hcp Ru (11-22)[1-100] symmetrical tilt grain boundary containing Cl, solute coverage 1.06 atoms/nm² | PBEsol (remark: the same calculation in r2SCAN missed its lab check) | segregation energy at the most stable site, relative to the most stable site in bulk Ru (negative = bound): -0.88 eV